Calculated properties

According to r2SCAN+rVV10, tetragonal Cr<sub>5</sub>B<sub>2</sub>Ge in I4/mcm, No. 140 has a mean density of states in a window of roughly ±0.4 eV centred on E<sub>F</sub> of 0.954 states/eV per atom.